Calculated properties

We ran r2SCAN meta-GGA on the O_i–P_Mo defect pair in molybdenum in Im$\bar{3}$m (108-atom host supercell) (remark: not checked against measurements; the interaction reaches far, so further shells and periodic images may matter) and found that its binding energy (of the most stable configuration found, positive if they attract) is 0.772 eV.
We ran r2SCAN-D4//ωB97X-D3(BJ) on the product complex of the gas-phase protolysis WH2Cp2 + HBr → WH2CpBr + CpH (singlet state) (remark: not checked against measurements) and found that its enthalpy at 298 K relative to the separated reactants is -22.8 kJ/mol.
We ran rev-vdW-DF2 on the band of the Al-O stretch of OH bonded to Al and Hf (mixed with the rock of CH2 bonded to Al and C; one mode per cell) at the reacting site after the step O-H* + AlEt3 → O-AlEt2* + C2H6 on hydroxylated monoclinic HfO2(-111), with 2.3 terminal OH and 2.3 bridging OH per nm² (1.3 nm² cell) (remark: such values missed their lab check in r2SCAN+rVV10; the product may have lower forms) and found that its harmonic wavenumber is 598 cm-1.
When an ordered monolayer of the thiol C6H6S (R-SH → RS* + ½ H2, R = phenyl) on tetragonal W$_{2}$N of β-Mo$_{2}$N type, bare (001) surface (areal density 3.64 nm⁻², 2-molecule supercell) is calculated with optB88-vdW on rev-vdW-DF2 geometries (remark: not checked against measurements; the uncoated surface has a lower, rebuilt form; a ring has leant over, and binds through its carbons), the reaction energy per molecule (from the uncoated surface and the gas, negative if favourable) is -2.67 eV.
When the surface formed by adsorbing HBr on bare GaAs(110) at an areal density of 0.7 nm⁻² (in-plane supercell area: 1.35 nm2) is calculated with r2SCAN+rVV10 (remark: from a provisional projection), the mean ICOHP of the intact back bonds to Ga before the modification (surface As bonded to 1 H of the added atoms) is -5.25 eV and the mean ICOHP of the intact back bonds to Ga after the modification (surface As bonded to 1 H of the added atoms) is -4.80 eV.
We ran r2SCAN + T-matrix and Boltzmann transport on the point defect Zn$_\text{i}$ in corundum-type gallia (1E20 defects/cc, defect charge +2, free-carrier scattering off) (remark: this method missed its lab check on dopants that give free carriers; the defect's scattering is probably a little low) and found that its mean phonon-defect scattering rate from the force-constant change alone (1.5 THz) is 4.4 ns⁻¹, its mean phonon-defect scattering rate from the force-constant change alone (2 THz) is 16 ns⁻¹, its mean phonon-defect scattering rate from the force-constant change alone (3 THz) is 130 ns⁻¹, its mean phonon-defect scattering rate from the force-constant change alone (4 THz) is 150 ns⁻¹, its mean phonon-defect scattering rate from the force-constant change alone (6 THz) is 120 ns⁻¹ and its mean phonon-defect scattering rate from the force-constant change alone (8 THz) is 210 ns⁻¹.
We ran r2SCAN meta-GGA on interstitial O$_{2}$ in a-InGaZnO with In:Ga:Zn = 1:3:2 (void-adjacent site average) (remark: a learned potential made the glass; not checked against measurements, and a related check on crystals missed) and found that its effective correlation energy U is 0.04 eV.
We ran r2SCAN+rVV10 on rescaled r2SCAN geometries on P trapped at a vacancy of N in Ta2N in P-31m (the lowest of the inequivalent N sites, P next to 6 Ta) (remark: not checked against measurements; the lowest interstitial has a host atom off its site, which may take a high barrier to reach; in the undisturbed crystal it would dissolve less, bind to vacancies more strongly and perhaps move faster) and found that its binding energy of interstitial P to the vacancy (positive if they attract, without zero-point energy) is 2.36 eV and its binding energy of interstitial P to the vacancy (positive if they attract, with zero-point energy from r2SCAN) is 2.36 eV.
When helium trapped by the oxygen vacancy in ruthenium oxide in P4$_{2}$/mnm (He coordinated by 3 Ru and 1 O, vacancy formation energy included, He referenced to He gas and removed O to elemental O) is calculated with RPBE on rescaled r2SCAN geometries (remark: not checked against measurements; run without spin, though r2SCAN would give the crystal moments), the solution energy (without zero-point energy) is 4.19 eV.
We ran HSE06-D3(BJ)//r2SCAN+rVV10 with a ωB97M-V cluster correction on the etch step (*O)3SiF + H2O(g) → (*O)2SiF(OH) + *OH (H2O breaking the Si-O back bond) on α-quartz SiO2(10-10) with 7.6 vicinal silanols per nm² (1.31 nm² cell) (remark: not checked against measurements) and found that its adsorption energy before reaction (negative if bound) is -0.77 eV and its reaction energy (from the separated reactants to the product) is -0.21 eV.
We ran r2SCAN meta-GGA on Bi migration by the vacancy mechanism in W in Pm-3n (on W's site, paired with a vacancy of W) (remark: this method missed its lab check on differences between solutes) and found that its activation energy of diffusion with equilibrium vacancies is 6.01 eV and its activation energy of diffusion at a fixed vacancy concentration is 2.24 eV.
We ran PBEsol on rescaled r2SCAN geometries on the substitutional-interstitial Cu-C pair (Cu on the Rh site) in metallic rhodium in Fm$\bar{3}$m (cell with 108 lattice sites, defect–defect distance 2.01 Å, 4 bridging host atoms, C 5-fold coordinated to Rh) (remark: not checked against measurements) and found that its binding energy (positive if they attract) is 0.047 eV.
When an O atom (of a hydroxyl; neighbours Zn at 1.98 Å (which has 4 O), Zn at 2.02 Å (4 O), Zn at 2.03 Å (4 O); H at 1.008 Å; 1.01 Å from the defect) at interstitial H (charge +1; as a hydroxyl; nearest metals Zn at 2.4 Å, Zn at 2.5 Å, Zn at 2.5 Å, Zn at 2.6 Å and Zn at 2.6 Å) in amorphous Ga-Zn mixed oxide with a molar Ga-to-Zn ratio of 1:5 (broadened by 1 eV, energy scale aligned to the experimental peak of ZnO) is calculated with LAK with a full core hole on r2SCAN geometries (remark: such values missed their lab check; a learned potential made the glass), the onset of the O K-edge absorption (where the cross-section reaches 0.25 Mb) is 533.53 eV, the centroid of the O K-edge absorption (over 528 to 548 eV) is 539.74 eV, the peak energy of the O K-edge absorption (1st of 2 peaks) is 536.3 eV and the peak energy of the O K-edge absorption (2nd of 2 peaks) is 539.3 eV.
We ran HSE06 on r2SCAN geometries on a Ga atom (bonded to 4 O; 2.71 Å from the defect) at interstitial H (charge -1; as a hydroxyl; nearest metals Ga at 2.4 Å, Zn at 2.7 Å, Ga at 2.7 Å, Ga at 3.0 Å and Zn at 3.1 Å) in amorphous Ga-Zn mixed oxide with a molar Ga-to-Zn ratio of 2:1 (remark: such values missed their lab check; a learned potential made the glass; metals trap two of the electrons) and found that its quadrupole coupling C_Q of ⁷¹Ga is 8.2 MHz.
When the reaction Ga(C2H5)3(g) → Ga(C2H5)2* + C2H5* (dissociative adsorption) at the two atoms of one dimer (bare As and bare As) on bare (001) face of AlAs with the β-type centered (4×4) reconstruction (dimer in the middle position of its block, in-plane cell area 1.28 nm²) is calculated with r2SCAN+rVV10 (remark: this method missed its lab check on barriers), the activation barrier (from the adsorbed state) is 1.25 eV, the transition-state energy (relative to the separated reactants) is 0.43 eV and the overall barrier (largest rise from any state to a later one) is 1.25 eV.
We ran r2SCAN meta-GGA on an O atom (bonded to 4 Zn; 2.75 Å from the defect) at an O vacancy holding two H (charge +2; as one H on metal and a hydroxyl; the missing O was bonded to 1 Ga and 3 Zn; nearest metals Ga at 1.7 Å, Zn at 2.3 Å, Zn at 2.8 Å, Zn at 3.0 Å and Zn at 3.4 Å) in amorphous Ga-Zn mixed oxide with a molar Ga-to-Zn ratio of 1:2 (remark: not checked against measurements; a learned potential made the glass; without the cell's charged background, about 0.2 eV higher per unit of positive charge; with the core hole its sign may differ) and found that its initial-state O 1s binding-energy shift (relative to its element's mean in the defect-free film) is -0.18 eV and its initial-state O 1s binding-energy shift (relative to the same atom without the defect) is 0.26 eV.